Task: estimate the HSE06 with r2SCAN's spin-orbit shift result for the InOBr/CdPSe3 vdW heterojunction.
Answer: theoretical band gap of CdPSe3 2.37 eV and theoretical band gap of InOBr 3.65 eV

Q: What does HSE06 with r2SCAN's spin-orbit shift give for the WSeS/BiOBr vdW heterojunction?
A: The theoretical band gap of BiOBr is 3.08 eV and the theoretical band gap of WSeS is 1.90 eV.

Task: estimate the HSE06 with r2SCAN's spin-orbit shift result for the MoSeS/ZrSeS vdW heterojunction.
Answer: theoretical band gap of ZrSeS 1.38 eV and theoretical band gap of MoSeS 1.94 eV

Task: estimate the HSE06 with r2SCAN's spin-orbit shift result for the MgAl2S4/PtSe2 vdW heterojunction.
Answer: theoretical band gap of PtSe2 1.74 eV and theoretical band gap of MgAl2S4 3.02 eV

Q: What does HSE06 with r2SCAN's spin-orbit shift give for antimonene on ZrNCl?
A: The theoretical band gap of ZrNCl is 2.88 eV and the theoretical band gap of antimonene is 1.47 eV.

Q: What does HSE06 with r2SCAN's spin-orbit shift give for the PdSe2/HfS2 vdW heterojunction?
A: The theoretical band gap of HfS2 is 2.01 eV and the theoretical band gap of PdSe2 is 2.25 eV.

Task: estimate the HSE06 with r2SCAN's spin-orbit shift result for the WTeSe/PtSTe vdW heterojunction.
Answer: theoretical band gap of PtSTe 1.23 eV and theoretical band gap of WTeSe 1.49 eV

Task: estimate the HSE06 with r2SCAN's spin-orbit shift result for the MoS2/HfSe3 vdW heterojunction.
Answer: theoretical band gap of HfSe3 1.05 eV and theoretical band gap of MoS2 2.07 eV